| crystal | space group | system | method | remark | result |
|---|---|---|---|---|---|
| hexagonal SbTe | P63/mmc, #194 | - | DFT-LDA | - | volume per atom 37.1 Å^3/atom |
| trigonal C3Si | P3m1, #156 | - | GGA-PBEsol | - | mass density 3.305 g/cm^3; avg. NN distance r_NN 1.644 angstrom; lattice constant a 2.808 angstrom; c 4.718 angstrom; mean distance d_avg of the 4 nearest atoms from the C site 1.714 angstrom |
| PtCo3Si4 | R3 | - | RPBE | - | computed bandgap energy 0.00 eV |
| ordered Hf0.8Ti0.2Se2 | - | 2D slab | LAK | - | CBM depth below vacuum 5.26 eV |
| rhombohedral Li2Co3TaO8 | R-3m, #166 | -1% uniaxial deformation along [0001] | GGA-PBE | - | hole effective mass (harmonic mean over directions) 2.678 m₀ |
| orthorhombic MnFe2CoPd8 | Pmm2, #25 | - | GGA-PBE | - | E_form -0.11 eV per atom |
| HgSbNI2 | Amm2 | - | rev-vdW-DF2 | - | E_form 0.28 eV per atom |
| ordered W0.5Mo0.5S2 | - | 2D slab, ε = +3.2% along the shortest lattice translation, zero transverse strain | HSE06@PBE | - | computed direct gap E_g,dir 2.197 eV |
| TaSi | Cmmm | - | r²SCAN | - | average DOS within approximately ±0.2 eV of the Fermi level 0.391 states/eV per atom; mean magnitude of the group velocity on the Fermi surface 8.637 10⁵ m/s; polycrystalline shear modulus in the Voigt-Reuss-Hill approximation 98.38 GPa; polycrystalline Young's modulus (Hill) 251.3 GPa; Poisson's ratio (Hill) 0.277; polycrystalline longitudinal sound velocity 5.362 km/s |
| cubic YRh3C | Pm-3m, #221 | -1.5% uniaxial deformation along [111] | GGA-PBE | without LO-TO splitting | highest-frequency Γ mode without LO–TO splitting 339 cm⁻¹ |
| trigonal AgGaSeTe | P3m1, #156 | lattice fixed to that of AuGaSeTe | r²SCAN | doubtful | average DOS within approximately ±0.2 eV of the Fermi level 0.053 states/eV per atom |
| Cd2SSe | P3m1 | +2.25% biaxial strain in the (11-20) plane | MACE-MPA-0+D3(BJ) (machine-learned potential) | - | volume per atom 27.6 Å^3/atom |